Formula, Space group, Case, Functional, Remark, Result
gaseous Cr(C10H9)2 (C10H9 has SMILES Cc1cc2cccc[c-]2c1), -, "from the P21/c crystal, 2 f.u. per primitive cell", r2SCAN on an unrelaxed geometry taken from a crystal, -, energy gap E(S = 1) − E(S = 2) 54 kJ/mol; energy gap E(S = 0) − E(S = 2) 157 kJ/mol
"high-Σ asymmetric grain boundary in fcc Ir (Σ75, 52.2°, planes (3 4̄ 0)/(2 1̄1 10)) with interstitial O", -, "position 94 in the MLIP stability order of 132 sites (most stable = 1), coverage of 0.9 solute atoms per nm²", r²SCAN, the solute changed the boundary's structure, shortest O-Ir contact 2.01 Å; net atomic charge of the O solute from Bader analysis -0.92 e; Voronoi polyhedron volume of the O impurity 12.8 Å³
SnF₄(001) slab, -, "reaction Sn(N2H4)2* + 4 F* → Sn vacancy + SnF4(N2H4)2(g) at a top Sn atom (originally bonded to 6 F), 1.65 nm^2 surface supercell", rev-vdW-DF2//r2SCAN+rVV10, not checked against measurements, desorption energy (E_des) of the etch product 3.93 eV
VN, P-6m2, Cr migration by the interstitial mechanism, optB86b-vdW on r2SCAN geometries, not checked against measurements, "energy barrier for migration parallel to [001] 1.10 eV; upper limit on the migration energy for diffusion in all three dimensions 1.67 eV; transition-state solution energy of Cr, highest saddle, vs. elemental bulk Cr 9.64 eV"
H₃O⁺-assisted cleavage of the Si–N bond of SiF₃-NHSiF₃ (a Si3N4 model cluster) by HF in water, -, associative route in 1 M pre-associated etchant with 3 extra explicit solvent waters, r2SCAN-D4/SMD//B3LYP-D4, "this method missed its lab check; rough, as its top isn't a saddle; ωB97M-V's Si-N barriers are far below those from measured etch rates", Gibbs free energy barrier at 25 °C (largest rise from the reactants or any preceding minimum) 29.3 kJ/mol; decadic logarithm of the Eyring–Polanyi rate per bond in s⁻¹ at 25 °C with the pre-formed etchant complex at 1 mol dm⁻³ 7.7
transition state for chlorine diffusion into Si-terminated tetragonal WSi₂(112), -, "Cl coverage 1.2 nm⁻², path between the lowest-energy surface site and the lowest-energy site at 2.15–4.3 Å depth", rev-vdW-DF2, the saddle leads to a state with a displaced host atom, Cl z-coordinate relative to the top atoms of the clean slab (positive towards vacuum) -3.86 Å; shortest Cl–Si distance 2.26 Å; shortest Cl–W distance 2.35 Å; net Bader charge of Cl -1.01 e
HfO2, Pca21, "Al on Hf's site next to F on O's site, charge -1, spin 1/2, on the O site with 3 Hf at a mean 2.10 Å, about C1 symmetry, nucleus: Hf with 6 O at 2.05 to 2.38 Å and 1 F at 2.47 Å, with the most spin", HSE, this charge is never the stable one; the electron may be partly the host's own, Voronoi spin population of the atom 0.269 electrons; net s-electron spin within the atom's projector augmented-wave sphere 0.002 electrons; spin-up minus spin-down p occupation in the atom's PAW sphere 0.003 electrons; d-orbital spin population in the atom's PAW sphere 0.228 electrons
bare InP(110), -, "reaction AsH2C(CH3)3(g) → AsHC(CH3)3* + H* (dissociative adsorption; AsHC(CH3)3 goes to the In atom and H to the P atom) at two top atoms that face each other across a trough (bare In and bare P), slab area 1.47 nm² per cell", r2SCAN+rVV10, "its k-points omit Γ, so the gap may be too wide", ε_HOMO of the starting slab relative to the vacuum level -5.61 eV; lowest unoccupied energy level of the starting slab with respect to vacuum -3.66 eV
gaseous InMe2(OAc), -, name: (acetato)dimethylindium, binary-encounter-Bethe (BEB) theory on G0W0 levels//ωB97X-D3(BJ), not checked against measurements, total ionisation cross section σ_ion for 10 eV electrons 0.0257 Å²; total ionisation cross section σ_ion for 12 eV electrons 0.595 Å²; total ionisation cross section σ_ion for 15 eV electrons 2.15 Å²; total ionisation cross section σ_ion for 20 eV electrons 6.09 Å²; total ionisation cross section σ_ion for 30 eV electrons 11.9 Å²; total ionisation cross section σ_ion for 50 eV electrons 17.2 Å²
"RuO₄* dissociation to RuO₃* + O* on the Ru/Si termination of CsCl-type RuSi(110), O-precovered at 12.3 nm⁻²", -, cell cross-section 0.97 nm^2, harmonic transition-state theory on RPBE//rev-vdW-DF2, "the surface itself rearranges; the layer rearranges into a higher form than its reference, and a lower one may exist; an adsorbed state may be short-lived; the layer has a lower arrangement that the search missed; the barrier may be too high, as the path starts above the reactants' lowest state; the search may have missed a lower arrangement of the layer; may include a further rebuilding of the surface; an earlier saddle may be higher; may be too fast, as any rise to the separated fragments isn't counted", decadic logarithm of the forward rate coefficient in s⁻¹ at 200 °C 6.6; decadic logarithm of the forward rate coefficient in s⁻¹ at 300 °C 7.7; decadic logarithm of the forward rate coefficient in s⁻¹ at 400 °C 8.5
"HF/anatase-TiO₂(001) (coverage 7.0 nm⁻², clean starting surface)", -, "reaction HF(g) → HF(surface, split or whole), 1.28 nm^2 surface supercell", rev-vdW-DF2//r2SCAN+rVV10, "not checked against measurements; a rebuilt layer, which a real surface needn't reach; the starting surface has a lower form", average ΔE of reaction over the coverage range from zero to the present coverage -1.47 eV; mean energy change of the reaction on going from 5.5 nm⁻² to this coverage -1.00 eV
a single Bi adatom at a close-packed step of Ni(100), -, -, transition-state theory on RPBE, "the same calculation in r2SCAN+rVV10 missed its lab check on barriers; the prefactor is assumed, and may be tenfold off", single-path rate of adatom descent at the step via atomic exchange at 25 °C 0.00070 s⁻¹; single-path rate of adatom descent at the step via atomic exchange at 100 °C 0.85 s⁻¹; single-path rate of adatom descent at the step via atomic exchange at 250 °C 2800 s⁻¹; single-path rate of adatom descent at the step via atomic exchange at 400 °C 250000 s⁻¹